When MgSiPAs [R3m] (-3% (0001) biaxial strain) is calculated with PBEsol, the density of states within about 0.2 eV of the Fermi level is 0.403 states/eV per atom, the mean Fermi velocity is 4.101 10⁵ m/s, the energy relative to the unstrained cell is 13.34 meV/atom and the mean in-plane stress, positive in tension is -3.234 GPa.
We ran rev-vdW-DF2 on Co2Al5 [C2/m] (+0.8% (100) biaxial strain) and found that its density of states within about 0.2 eV of the Fermi level is 0.416 states/eV per atom.
When Mn2Cu3Ni3 [P4mm] (using the Mn2Pt3Ni3 cell parameters) is calculated with PBEsol (remark: doubtful), the density of states within about 0.2 eV of the Fermi level is 0.359 states/eV per atom and the spin polarisation near the Fermi level is 20.10 %.
When cubic vanadium mononitride is calculated with MS2, the density of states within about 0.2 eV of the Fermi level is 0.784 states/eV per atom and the mean Fermi velocity is 4.337 10⁵ m/s.
When titanium(II) oxide [P63/mmc] is calculated with PBEsol (remark: doubtful), the density of states within about 0.2 eV of the Fermi level is 0.182 states/eV per atom.
When TiNbRuAl [F-43m] (at 7.5 GPa) is calculated with rev-vdW-DF2, the density of states within about 0.2 eV of the Fermi level is 1.228 states/eV per atom and the mean Fermi velocity is 2.598 10⁵ m/s.
When RuWO5 [Amm2] (under +1.12% shear between [010] and [001]) is calculated with AM05, the density of states within about 0.2 eV of the Fermi level is 0.246 states/eV per atom.
We ran LAK on MnFe2 [Fmmm] (under +1.5% shear between [001] and [100]) and found that its density of states within about 0.2 eV of the Fermi level is 0.727 states/eV per atom, its mean Fermi velocity is 3.985 10⁵ m/s, its spin polarisation near the Fermi level is -55.42 % and its largest spin moment on one atom is 3.220 μB.
When WReSe2Te2 [P3m1] is calculated with PBE, the density of states within about 0.2 eV of the Fermi level is 0.504 states/eV per atom.
We ran LDA (VWN) on ZrMoN2 [R-3m] and found that its density of states within about 0.2 eV of the Fermi level is 0.546 states/eV per atom and its mean Fermi velocity is 4.791 10⁵ m/s.
When CuZn2GaSe4 [R3m] is calculated with r2SCAN, the density of states within about 0.2 eV of the Fermi level is 0.221 states/eV per atom.
We ran PBEsol on Heusler LuCu2In (under +2.25% shear between [110] and [001]) and found that its density of states within about 0.2 eV of the Fermi level is 0.330 states/eV per atom, its mean Fermi velocity is 7.149 10⁵ m/s, its energy relative to the unstrained cell is 1.514 meV/atom and its shear stress is 1.363 GPa.